First-principles data

AlCuRbN₂ in P4̄m2, +0.5% biaxial strain in the (001) plane by GGA-PBEsol => lattice strain perpendicular to the (001) planes -0.280 %
Sr₂BaO₃ in P3̄m1, -2% uniaxial strain along [0001] by AM05 => theoretical VBM–CBM gap 2.73 eV
AlCo₄Si in P6̄m2 by GGA-PBE => magnetization M 0.36 μ_B/atom
Al7P3Sb4 in Imm2 by PBEsol+D3(BJ) => harmonic mean of the directional hole effective masses 0.258 m₀
MnMg₃O₄ in Pm3̄m by GGA-PBEsol => a-axis lattice constant 4.262 angstrom, mass density 4.114 g/cc, mean distance to the closest neighbouring atom 2.131 angstrom
SiSb in P6₃/mmc by GGA-PBEsol => mean atomic volume 26.2 Å3/atom
Au₂LiPt in P2/m by GGA-PBE => mean atomic volume 16.4 Å3/atom
Pb3Si4C5Ge2 in Cm by r²SCAN => theoretical VBM–CBM gap 0.00 eV